| Crystal | Case | Functional | Remark | ΔEr for non-interacting reactants going to non-interacting products [eV] |
|---|---|---|---|---|
| SiOCH model surface of methylated a-SiO₂ (2.8 Si-CH₃/nm², 1.4 OH/nm²) | reaction O-[C3H9Si]* + CoCp2 → O-Co(C5H5)* + [C3H9Si]C5H5 (CoCp2 = bis(cyclopentadienyl)cobalt) at a full inhibitor layer of (dimethylamino)trimethylsilane (bound by SiMe3(NMe2) + H* → SiC3H9* + C2H7N; 0.7 per nm²), 1.45 nm² cell | r2SCAN+rVV10 | not checked against measurements; its electronic state is in doubt; one patch of a glass that a learned potential made; the slab may have a lower form | 1.95 |